Computed values

Compound & Space group & Case & Theory & Remark & Result \\
\hline
Na3HfTaSi3O12 & Cc & - & HSE06 & - & calculated bandgap energy 5.72 eV \\
Ag1 Al1 S1 Se1 & Cc, No. 9 & - & r2SCAN+rVV10 & - & κ$_{L}$ along a at 300 K (BTE, r2SCAN) 0.74 W m⁻¹ K⁻¹; BTE-calculated b-direction phonon thermal conductivity κ$_{ph}$ at 300 K in r2SCAN 0.67 W m⁻¹ K⁻¹; phonon thermal conductivity along the c axis at 300 K from r2SCAN Boltzmann transport calculations 0.85 W m⁻¹ K⁻¹; mean free path above which phonons carry half of the heat at 300 K (Boltzmann transport, r²SCAN) 3.7 nm; average LTC at 300 K excluding isotope scattering, from r2SCAN Boltzmann transport calculations 0.73 W m⁻¹ K⁻¹; 4-phonon to total scattering rate ratio for heat-carrying modes (phonon BTE, r2SCAN, 300 K) 29.1 % \\
Al1 Sb1 Se3 & Cmc2$_{1}$, No. 36 & - & HSE06+D3 & - & formation energy from the elements -0.58 eV per atom \\
Co1 Mg1 O12 Pt6 & Pmmm, No. 47 & - & r2SCAN+U & - & magnetization M 0.00 Bohr magnetons per atom \\
Cu5 Ti1 & F$\bar{4}$3m, No. 216 & - & r2SCAN with the coupling to phonons & - & r2SCAN electronic specific heat coefficient γ, including any spin-orbit correction 23.35 mJ/(mol K²) \\
K3 O4 Sb1 & P2/c, No. 13 & - & r2SCANh & - & volume per atom 16.1 Å³ per atom \\
Al1 Cs1 F4 & P$\bar{6}$2m, No. 189 & - & DD-RSH-CAM with spin-orbit coupling & - & calculated bandgap difference (lowest direct − fundamental, DD-RSH-CAM) 0.00 eV \\
Ni3 O8 Zn2 & C2/m, No. 12 & (1 0 0) surface, no spin & r2SCAN+U & - & valence band maximum below the vacuum level 6.90 eV \\
inverse spinel Zn2SnO4 & Imma & - & HSE06 & - & 300 K lattice thermal conductivity (LTC) along a from the Peierls–Boltzmann equation using HSE06 10.97 W m⁻¹ K⁻¹; κ$_{L}$ along b at 300 K (BTE, HSE06) 14.38 W m⁻¹ K⁻¹; component of the lattice thermal conductivity tensor along c at 300 K (DFT-HSE06, BTE) 10.80 W m⁻¹ K⁻¹; phonon mean free path at 50% cumulative lattice thermal conductivity at 300 K (BTE, HSE06) 132.7 nm; Tr(κ$_{L}$)/3 of the isotope-pure crystal at 300 K from the phonon Boltzmann equation with HSE06 12.26 W m⁻¹ K⁻¹; fraction of the scattering of heat-carrying phonons arising from four-phonon (4ph) processes in an HSE06 Boltzmann transport calculation at 300 K 7.0 % \\
GdTiSbO6 & P312 & - & r2SCAN+U & without LO-TO splitting & ω$_{max}$(Γ) 687 cm⁻¹ \\
Ni37O40 & I4/mmm & - & r2SCAN+U & - & G-modulus 101 GPa; Young's modulus 260 GPa \\
ilmenite CdSnO$_{3}$ & - & - & strained cells' levels (r2SCAN, without spin-orbit coupling) & - & electron DP constant 5.8 eV \\